{"compound": "aqueous-phase scission of the silicon–oxygen bond in Si(OH)F2-OSiH3 (a molecular model for SiO2) by the OH⁻ ion", "system": "explicit solvation by 4 further H2O, 1 mol dm⁻³ etchant, by an associative mechanism", "method": "LC-ωPBE-D3(BJ)/SMD//B3LYP-D4", "remark": "this method missed its lab check", "ΔG‡ at 25 °C (maximum rise in G from the reactants or any prior minimum) [kJ/mol]": 67.3, "base-10 logarithm of the per-bond Eyring rate in s⁻¹ at 25 °C and an etchant concentration of 1 mol L⁻¹": 1.0}
{"compound": "the aqueous cleavage of the Al-O bond of Al(OH)F(H2O)-OAl(OH)2(H2O) (a cluster model of Al2O3) by water", "system": "3 further explicit waters, in pure water, hydrolysis", "method": "LC-ωPBE-D3(BJ)/SMD//B3LYP-D4", "remark": "this method missed its lab check; the metal has fewer neighbors than in many solids, so may react far more easily than its film; the metal may hold too few waters; ωB97M-V's barriers on metals are below measured ones; forms with a further bridge, which can be much lower, were left out", "ΔG‡ at 25 °C (maximum rise in G from the reactants or any prior minimum) [kJ/mol]": 43.4, "log10 of the pseudo-first-order Eyring rate constant per bond in s⁻¹ at 25 °C in pure water": 5.2}
{"compound": "the aqueous cleavage of the Si-Ge bond of Si(GeH3)(OH)F-GeH3 (a cluster model of SiGe) by HF2⁻", "system": "3 further explicit waters, etchant at 1 mol/L, associative path", "method": "PBE0-D3(BJ)/SMD//B3LYP-D4", "remark": "this method missed its lab check; the vibrations don't confirm a saddle; ωB97M-V's barriers for Ge and SiGe are far above those from measured etch rates", "ΔG‡ at 25 °C (maximum rise in G from the reactants or any prior minimum) [kJ/mol]": 43.4, "base-10 logarithm of the per-bond Eyring rate in s⁻¹ at 25 °C and an etchant concentration of 1 mol L⁻¹": 5.2}
{"compound": "SiH(GeH3)(OH)-GeH3 + NH4⁺/F⁻ (aqueous Si–Ge cleavage, SiGe cluster model)", "system": "associative reaction path, 1 M etchant as a preformed complex, 3 added explicit waters", "method": "LC-ωPBE-D3(BJ)/SMD//B3LYP-D4", "remark": "this method missed its lab check; ωB97M-V's barriers for Ge and SiGe are far above those from measured etch rates", "ΔG‡ at 25 °C (maximum rise in G from the reactants or any prior minimum) [kJ/mol]": 67.1, "base-10 logarithm of the per-bond Eyring rate in s⁻¹ at 25 °C and a pre-associated etchant concentration of 1 mol L⁻¹": 1.0}
{"compound": "aqueous peroxyacetic-acid oxidation of the Si-C bond in the SiC-or-SiCO model cluster Si(OH)F2-CH2SiH3", "system": "extra explicit H2O: 3, etchant: 1 mol/L, reaction type: multistep oxidation", "method": "ωB97M-V/C-PCM//B3LYP-D4", "remark": "this method missed its lab check; probably too high, as this functional overestimates saddles with a long O-O bond", "ΔG‡ at 25 °C (maximum rise in G from the reactants or any prior minimum) [kJ/mol]": 130.8, "base-10 logarithm of the per-bond Eyring rate in s⁻¹ at 25 °C and an etchant concentration of 1 mol L⁻¹": -10.1}
{"compound": "the aqueous cleavage of the Zr-O bond of Zr(OH)3-OZr(OH)3 (a cluster model of ZrO2) by F⁻", "system": "no further explicit waters, etchant at 1 mol/L, a path on which the metal first binds the new group", "method": "r2SCAN-D4/SMD//B3LYP-D4", "remark": "this method missed its lab check; the metal has fewer neighbors than in many solids, so may react far more easily than its film; the metal may hold too few waters; with so few waters the barrier may be far off; ωB97M-V's barriers on metals are below measured ones; forms with a further bridge, which can be much lower, were left out", "ΔG‡ at 25 °C (maximum rise in G from the reactants or any prior minimum) [kJ/mol]": 86.8, "base-10 logarithm of the per-bond Eyring rate in s⁻¹ at 25 °C and an etchant concentration of 1 mol L⁻¹": -2.4}
{"compound": "the aqueous cleavage of the Si-Si bond of SiH-Si at a corner of a ten-atom cage cut from silicon and capped with H, as on a (111) face (a cluster model of silicon) by water (helped by H3PO4)", "system": "3 further explicit waters, etchant at 1 mol/L, a second alternative to the lowest path found, direct path with no adduct", "method": "ωB97M-V/C-PCM//B3LYP-D4", "remark": "this method missed its lab check", "ΔG‡ at 25 °C (maximum rise in G from the reactants or any prior minimum) [kJ/mol]": 182.6}
{"compound": "HF cleavage of the Si-O bond of Si(C2H5)(CH3)2-OSiH3, a cluster model of a silylated oxide or low-k film, in water", "system": "direct mechanism with no adduct intermediate, 3 additional explicit waters, etchant concentration 1 mol/L", "method": "PBE0-D3(BJ)/SMD//B3LYP-D4", "remark": "this method missed its lab check", "ΔG‡ at 25 °C (maximum rise in G from the reactants or any prior minimum) [kJ/mol]": 109.9, "base-10 logarithm of the per-bond Eyring rate in s⁻¹ at 25 °C and an etchant concentration of 1 mol L⁻¹": -6.5}
{"compound": "aqueous-phase scission of the tantalum–oxygen bond in TaO(OH)2-OTaO(OH)2 (a molecular model for Ta2O5) by the HF2⁻ ion", "system": "3 additional explicit waters, etchant concentration 1 mol/L, via initial coordination of the entering group to the metal", "method": "ωB97M-V/C-PCM//B3LYP-D4", "remark": "this method missed its lab check; the metal has fewer neighbors than in many solids, so may react far more easily than its film; the metal may hold too few waters; ωB97M-V's barriers on metals are below measured ones; forms with a further bridge, which can be much lower, were left out", "ΔG‡ at 25 °C (maximum rise in G from the reactants or any prior minimum) [kJ/mol]": 81.1, "base-10 logarithm of the per-bond Eyring rate in s⁻¹ at 25 °C and an etchant concentration of 1 mol L⁻¹": -1.4}
{"compound": "the aqueous oxidation of the Si-Si bond of SiH3-SiH3 (a cluster model of silicon) by HO2⁻", "system": "2 further explicit waters, etchant at 1 mol/L, multistep oxidation", "method": "PBE0-D3(BJ)/SMD//B3LYP-D4", "remark": "this method missed its lab check", "ΔG‡ at 25 °C (maximum rise in G from the reactants or any prior minimum) [kJ/mol]": 50.1, "base-10 logarithm of the per-bond Eyring rate in s⁻¹ at 25 °C and an etchant concentration of 1 mol L⁻¹": 4.0}
{"compound": "aqueous cleavage of the In-O bond of In(OH)2(H2O)-OSn(OH)3 (a cluster model of an oxide of In, Ga, Zn or Sn, such as IGZO or ITO) by HCl", "system": "3 extra explicit H2O, [preassociated etchant] = 1 M, via initial coordination of the entering group to the metal", "method": "r2SCAN-D4/SMD//B3LYP-D4", "remark": "this method missed its lab check; the metal has fewer neighbors than in many solids, so may react far more easily than its film; the metal may hold too few waters; ωB97M-V's barriers on metals are below measured ones; forms with a further bridge, which can be much lower, were left out", "ΔG‡ at 25 °C (maximum rise in G from the reactants or any prior minimum) [kJ/mol]": 44.4, "base-10 logarithm of the per-bond Eyring rate in s⁻¹ at 25 °C and a pre-associated etchant concentration of 1 mol L⁻¹": 5.0}
{"compound": "H3PO4-induced splitting of Si(OH)3-OSi(OSiH3)3 (SiO2 model cluster) at its Si–O bond under aqueous conditions", "system": "3 added explicit waters, c(etchant) = 1 mol/L, associative path instead of the lowest path located", "method": "LC-ωPBE-D3(BJ)/SMD//B3LYP-D4", "remark": "this method missed its lab check", "ΔG‡ at 25 °C (maximum rise in G from the reactants or any prior minimum) [kJ/mol]": 67.6}
{"compound": "H3PO4-induced splitting of Al(OH)2(H2O)-AsH2 (AlAs model cluster) at its Al–As bond under aqueous conditions", "system": "explicit solvation by 3 further H2O, 1 mol dm⁻³ etchant, direct mechanism involving no adduct, as an alternative to the lowest route found", "method": "PBE0-D3(BJ)/SMD//B3LYP-D4", "remark": "this method missed its lab check; the metal has fewer neighbors than in many solids, so may react far more easily than its film; the metal may hold too few waters; ωB97M-V's barriers on metals are below measured ones", "ΔG‡ at 25 °C (maximum rise in G from the reactants or any prior minimum) [kJ/mol]": 41.2}
{"compound": "aqueous-phase scission of the Si-C linkage by NH2O⁻ in the Si(OSiH3)(OH)2-CH3 cluster representing an organosilicate low-κ dielectric", "system": "explicit solvation by 3 further H2O, 1 mol dm⁻³ etchant, direct mechanism involving no adduct, as an alternative to the lowest route found", "method": "ωB97M-V/C-PCM//B3LYP-D4", "remark": "this method missed its lab check", "ΔG‡ at 25 °C (maximum rise in G from the reactants or any prior minimum) [kJ/mol]": 163.4}
{"compound": "water-induced Ge–O bond scission in the SiGe-oxide model cluster Ge(OH)F2-OSiH3 in aqueous media", "system": "3 further explicit waters, in pure water, a second alternative to the lowest path found, associative path", "method": "ωB97M-V/SMD//B3LYP-D4", "remark": "this method missed its lab check; rough, as a constrained structure stands in for a saddle", "ΔG‡ at 25 °C (maximum rise in G from the reactants or any prior minimum) [kJ/mol]": 31.6}
{"compound": "aqueous oxidation of the Si-Si bond of SiF3-SiF3 (a cluster model of silicon) by peracetic acid", "system": "extra explicit H2O: 3, etchant: 1 mol/L, reaction type: multistep oxidation", "method": "ωB97M-V/C-PCM//B3LYP-D4", "remark": "this method missed its lab check", "activation free energy at 25 °C (largest rise from the reactants or any earlier minimum, on or off the pathway) [kJ/mol]": 18.3, "base-10 logarithm of the per-bond Eyring rate in s⁻¹ at 25 °C and an etchant concentration of 1 mol L⁻¹": 9.6}
{"compound": "the aqueous cleavage of the Si-N bond of Si(SiH3)3-NHSiH3 (a cluster model of silicon-rich nitride) by acid hydrolysis with H3O⁺", "system": "3 further explicit waters, etchant at 1 mol/L, associative path", "method": "LC-ωPBE-D3(BJ)/SMD//B3LYP-D4", "remark": "this method missed its lab check; rough, as its top isn't a saddle; ωB97M-V's Si-N barriers are far below those from measured etch rates", "ΔG‡ at 25 °C (maximum rise in G from the reactants or any prior minimum) [kJ/mol]": 38.4, "base-10 logarithm of the per-bond Eyring rate in s⁻¹ at 25 °C and an etchant concentration of 1 mol L⁻¹": 6.1}
{"compound": "Al–O bond cleavage by HBr in the aluminum silicate cluster model Al(OH)2(H2O)-OSi(OH)3 in aqueous solution", "system": "3 extra explicit H2O, [preassociated etchant] = 1 M, via initial coordination of the entering group to the metal", "method": "ωB97M-V/SMD//B3LYP-D4", "remark": "this method missed its lab check; the metal has fewer neighbors than in many solids, so may react far more easily than its film; the metal may hold too few waters; ωB97M-V's barriers on metals are below measured ones; forms with a further bridge, which can be much lower, were left out", "ΔG‡ at 25 °C (maximum rise in G from the reactants or any prior minimum) [kJ/mol]": 67.4, "base-10 logarithm of the per-bond Eyring rate in s⁻¹ at 25 °C and a pre-associated etchant concentration of 1 mol L⁻¹": 1.0}
{"compound": "the aqueous cleavage of the Ge-Si bond of Ge(OH)F2-SiH3 (a cluster model of SiGe) by HF2⁻", "system": "3 further explicit waters, etchant at 1 mol/L, associative path", "method": "LC-ωPBE-D3(BJ)/SMD//B3LYP-D4", "remark": "this method missed its lab check; ωB97M-V's barriers for Ge and SiGe are far above those from measured etch rates", "activation free energy at 25 °C (largest rise from the reactants or any earlier minimum, on or off the pathway) [kJ/mol]": 160.9, "base-10 logarithm of the per-bond Eyring rate in s⁻¹ at 25 °C and an etchant concentration of 1 mol L⁻¹": -15.4}
{"compound": "aqueous cleavage of the In-O bond of In(OH)2(H2O)-OZn(OH)(H2O)2 (a cluster model of an oxide of In, Ga, Zn or Sn, such as IGZO or ITO) by HCl", "system": "3 extra explicit H2O, [preassociated etchant] = 1 M, via initial coordination of the entering group to the metal", "method": "PBE0-D3(BJ)/SMD//B3LYP-D4", "remark": "this method missed its lab check; the metal has fewer neighbors than in many solids, so may react far more easily than its film; the metal may hold too few waters; ωB97M-V's barriers on metals are below measured ones; forms with a further bridge, which can be much lower, were left out", "ΔG‡ at 25 °C (maximum rise in G from the reactants or any prior minimum) [kJ/mol]": 35.6, "base-10 logarithm of the per-bond Eyring rate in s⁻¹ at 25 °C and a pre-associated etchant concentration of 1 mol L⁻¹": 6.6}
{"compound": "aqueous-phase scission of the Si-C linkage by F⁻ in the Si(OH)3-CH3 cluster representing a low-κ organosilicate dielectric", "system": "explicit solvation by 2 further H2O, 1 mol dm⁻³ etchant, by an associative mechanism", "method": "LC-ωPBE-D3(BJ)/SMD//B3LYP-D4", "remark": "this method missed its lab check", "ΔG‡ at 25 °C (maximum rise in G from the reactants or any prior minimum) [kJ/mol]": 159.2, "base-10 logarithm of the per-bond Eyring rate in s⁻¹ at 25 °C and an etchant concentration of 1 mol L⁻¹": -15.1}
{"compound": "aqueous cleavage of the Si-Ge bond of Si(OH)2-Ge on an edge of a ten-atom cage cut from silicon and capped with H, as on a (100) face, with Si elsewhere (a cluster model of SiGe) by HF", "system": "explicit solvation by 3 further H2O, 1 mol dm⁻³ etchant, by an associative mechanism", "method": "ωB97M-V/C-PCM//B3LYP-D4", "remark": "this method missed its lab check; ωB97M-V's barriers for Ge and SiGe are far above those from measured etch rates", "ΔG‡ at 25 °C (maximum rise in G from the reactants or any prior minimum) [kJ/mol]": 63.1, "base-10 logarithm of the per-bond Eyring rate in s⁻¹ at 25 °C and an etchant concentration of 1 mol L⁻¹": 1.7}
{"compound": "scission of the silicon–oxygen bond of Si(OH)3-OB(OH)2, a cluster model of borosilicate glass, by a pair of HF molecules in water", "system": "3 more waters included explicitly, 1 mol dm⁻³ etchant with its components already associated, proceeds associatively, not by the lowest path found", "method": "ωB97M-V/SMD//B3LYP-D4", "remark": "this method missed its lab check", "ΔG‡ at 25 °C (maximum rise in G from the reactants or any prior minimum) [kJ/mol]": 58.6}
{"compound": "solution-phase oxidation of the Si-Si linkage of SiH3-SiH3 (a molecular cluster representing silicon) by H2O2 in water", "system": "4 additional explicit water molecules, 1 M etchant, stepwise oxidation, alternative to the lowest pathway found", "method": "LC-ωPBE-D3(BJ)/SMD//B3LYP-D4", "remark": "this method missed its lab check", "ΔG‡ at 25 °C (maximum rise in G from the reactants or any prior minimum) [kJ/mol]": 146.2}